Simulation summary

## single Co adatom on the Al_0.75In_0.25 top layer of Al(111)
RPBE results
remark: the same calculation in r2SCAN+rVV10 missed its lab check on metal adatoms; the adatom is metastable, as it's lower once it enters or rearranges the surface; functionals disagree on its spin; the added element's arrangement is assumed
adatom adsorption energy, E$_{ads}$ = E(slab+atom) − E(slab) − E(atom): -3.593 eV

## amorphous oxide with a metal composition of In:Ga:Zn = 2:1:3, O atom (bonded to 2 In and 2 Zn; 2.94 Å from the defect) at an O vacancy with one H 2.2 Å away (charge -1; as H on metal; the missing O was bonded to 1 Ga and 2 Zn; the metals nearest to the vacant site are In at 1.6 Å, In at 1.8 Å, Ga at 2.5 Å, Zn at 2.6 Å and Zn at 3.2 Å)
LAK on r2SCAN geometries results
remark: such values missed their lab check; a learned potential made the glass; the structure isn't a minimum in HSE06; metals trap two of the electrons, and in HSE06 such forms are almost never as stable as charge +1; includes a lasting rearrangement of the glass
C_Q (e²qQ/h) of ¹⁷O: 1.90 MHz

## gallium nitride, iron-lithium pair (Fe$_{Ga}$–Li$_{Ga}$), charge -1, spin 3, about Cs symmetry, nucleus: Fe with 4 N at 1.88 to 2.00 Å, part of the defect and with the most spin
DD-PBE0 on HSE06 geometries results
remark: transition-metal guests' couplings missed their lab check; a state with opposed spins is lower; not HSE06's ground state; the orbital term is left out, and may be large
isotropic ⁵⁷Fe hyperfine coupling constant A$_{iso}$: -11.4 MHz
anisotropic ⁵⁷Fe hyperfine coupling constant b (A∥ = a + 2b): -0.16 MHz

## nitrided SiO$_{2}$ film on the polar 4H-SiC surfaces, Si atom (bonded to 3 O at 1.65 to 1.66 Å and 1 Si at 2.58 Å; 1.6 Å from the defect's centre; 5.2 Å into the amorphous SiO2 from the interface at the Si face (0001) of 4H-SiC) at an O vacancy (charge 0; 3.9 Å into the amorphous SiO2 from the interface at the Si face (0001) of 4H-SiC) in a stack
HSE06 ΔSCF results
remark: atoms' shifts narrowly missed their lab check; one small model of the interface; the frozen core made Si's shifts 12% too large in test molecules; includes this model's interface dipole
ΔE$_{B}$(Si 2p) relative to the mean E$_{B}$ inside the 4H-SiC without the defect: 2.17 eV